At the TM level, LaAg2Al2 in Fmmm shows a theoretical band gap of 0.0 eV.
At the HISS level, YTi2Co2(100) surface in I4/mmm (film thickness 12.3 Å) (remark: doubtful: it includes the strain energy of another functional's geometry) shows an E_surf of 1.8 J/m².
At the HSE06+BSE level, Sr4SiGeO8 in F222 shows a BSE refractive index at 589 nm of 1.830.
At the DFT-r2SCAN level, Sc2IrO6 in P42/mnm shows an a of 4.719 Å and a lattice constant c of 9.419 Å.